{"formula": "Mg3CdTe4", "sg": "P-43m", "case": "Mn on Cd's site, an ordered alloy", "xc": "r²SCAN+rVV10", "nearest-neighbour Mn–Te distance, charge state 0 [Å]": 2.75, "off-center displacement of Mn (charge state 0) [Å]": 0.00}